At the DFT-PBEsol level, Y_Al in zincblende aluminum phosphide (space group F4̄3m) (charge state q = 0) (remark: from a small supercell, whose images affect the defect strongly) shows an on-site force constant of Y (in any direction) of 10.6 eV/Å².
At the DFT-PBEsol level, Y_Hf in monoclinic hafnia (in the q = -1 charge state) shows an on-site force constant of Y (softest direction) of 17.7 eV/Å², an on-site force constant of Y (intermediate direction) of 20.3 eV/Å² and an on-site force constant of Y (stiffest direction) of 21.3 eV/Å².
According to DFT-r2SCAN, Y on Zn's site in ZnInGaO4 (space group R3m) (ordered model, charge +1) has an on-site force constant of Y (softest direction) of 18.2 eV/Å², an on-site force constant of Y (intermediate direction) of 18.2 eV/Å² and an on-site force constant of Y (stiffest direction) of 22.1 eV/Å².